First-principles data

the gas-phase dissociation Ga(allyl)2⁻ → Ga(allyl) + allyl⁻ by ωB97M-V//ωB97X-D3(BJ) (remark: not checked against measurements) => 0 K dissociation energy 1.67 eV
the gas-phase dissociation CFBrI2⁺ (rearranged) → CFBrI + I⁺ by ωB97M-V//ωB97X-D3(BJ) (remark: not checked against measurements) => 0 K dissociation energy 2.80 eV
the gas-phase dissociation i-C3F7⁺ → CF3CF⁺ + CF3, parent molecule: heptafluoroisopropyl radical by ωB97M-V//ωB97X-D3(BJ) (remark: not checked against measurements) => 0 K dissociation energy 4.18 eV
the gas-phase dissociation GeF2Cl2⁻ → GeF2Cl + Cl⁻ by ωB97M-V//ωB97X-D3(BJ) (remark: not checked against measurements) => 0 K dissociation energy 2.21 eV